| Crystal | Symmetry | Theory | Result |
|---|---|---|---|
| triclinic C17H14N2O | P-1 | r²SCAN+rVV10 | formation energy per atom -0.03 eV/atom |
| monoclinic ZnAu11Sr | C2/m | r2SCAN | reflectance at 450 nm 49 %; reflectance at 550 nm 64 %; reflectance at 633 nm 73 %; reflectance at 650 nm 74 % |